Computed values

Calculations on the point defect Ar_i in cubic Ni3Si (Pm-3m) (most stable site, Ar takes a site of Si and pushes that atom out, Ar next to 11 Ni and 1 Si, one Si atom moved from its own site to a site of Ni, host Ni displaced off the lattice sites) with DFT (r2SCAN) yield a d_min(Ar-Ni) of 2.28 Å, a d_min(Ar-Si) of 2.92 Å, a distance from Ar to the nearest ideal Si lattice site (vacant) of 0.35 Å and a distance from Ar to the nearest Ni vacancy of 2.7 Å.